DFT results

Compound  Symmetry  Case  Functional  Remark  Result
PdAu2Sn6  C2/m, #12  (1 0 0) facet, 15.1-Å-thick slab  GGA-PBEsol  -  surface energy 0.76 J/m²
LaPt4Zn  F-43m, #216  Ag-on-Pt substitution, 1 in every 16 substituted  TM  -  density of states within about 0.4 eV of the Fermi level 0.401 states/eV per atom
Li2CaI4  C2/m, #12  (1 1 0) facet, 17.3-Å-thick slab  HSE  -  surface energy 0.16 J/m²
MgGa2SnAs4  I-42m, #121  Tl-on-Ga substitution, 1 in every 8 substituted  HSE  doubtful: it includes the strain energy of another functional's geometry  substitution energy 1.06 eV